Calculated properties

[DFT-r2SCAN] Ru₄Mg₁₇Ce₂ (I4̄2m, #121): bulk modulus B = 56 GPa
[r2SCAN+rVV10] ZrCaNa₂Se₄ (P2/m, #10): electron effective mass along b = 0.27 m₀, electron effective mass along a direction 2° from [101] = 0.95 m₀, effective mass of electrons in the [101̄] direction = 5.4 m₀
[DFT-r2SCAN] AgPd₄La₂Ge₃ (P4̄m2, #115): ωp = 4.24 eV, Fermi velocity vF (rms) = 4.88 ×10⁵ m/s, ρ·λ = 14.6 ×10⁻¹⁶ Ω m², min. plasma freq. = 3.49 eV, maximum Drude plasma frequency = 4.57 eV, product of resistivity and electron mean free path along the most favourable axis = 12.8 ×10⁻¹⁶ Ω m²
[DFT-HSE06] YGdI₆ (C2, #5): calculated band-gap energy = 3.36 eV
[DFT-HSE06] SrPb2NpO8 (Cmmm): calculated band-gap energy = 2.14 eV
[DFT-HSE06] potassium ruthenate (K₂RuO₄) (Pnma, #62): calculated band-gap energy = 2.66 eV
[DFT-r2SCAN] Ru₄Ti₃Si (R3̄m, #166): zz component of the Si electric-field-gradient tensor in its principal axis system = 0.01 ×10²¹ V/m²
[r2SCAN+rVV10] AuPdSr₂Sb₂ (P6̄m2, #187): Fermi-level density of states = 0.21 per eV per atom
[DFT-r2SCAN] Al₂CuIr₂FeZr₂ (P4̄m2, #115): DOS(EF) (with SOC) = 0.52 per eV per atom, cohesive energy with SOC = 5.64 eV/atom
[DFT-r2SCAN] Ag3SeF (R3): volume = 20.2 Å3/atom
[DFT-r2SCAN] Ag6AlF12 (R-3): bulk modulus B = 67 GPa
[DFT-HSE06] Cs₃CaAs₂O₈ (C2/m, #12): calculated smallest direct band-gap energy Eg,dir = 1.51 eV